Computed values

At the DFT-HSE06 level, RbNaTa2O6 (space group Amm2) shows a calculated E<sub>g</sub>^dir of 3.86 eV.

At the DFT-HSE06 level, monoclinic aluminum niobate shows a calculated E<sub>g</sub>^dir of 5.47 eV, a calculated fundamental gap including spin–orbit effects of 5.22 eV, a theoretical density of 4.36 g/cm³ and a ΔE vs. competing phases of -31 meV/atom.